Computed values

HISS gives the O-site F dopant in low-density a-InGaZnO4 (5.53 g/cc) (O site originally coordinated by Ga (1.86 Å), Zn (1.96 Å) and In (2.11 Å)) (remark: a learned potential made the glass; not checked against measurements; one site in one model) a reaction energy of filling the O vacancy (negative if favourable) (from ½F2, charge 0 when empty and +1 when filled, Fermi level at the conduction band minimum) of -4.78 eV and a reaction energy of filling the O vacancy (negative if favourable) (from ½F2, charge +2 when empty and +1 when filled, Fermi level at the conduction band minimum) of -5.41 eV.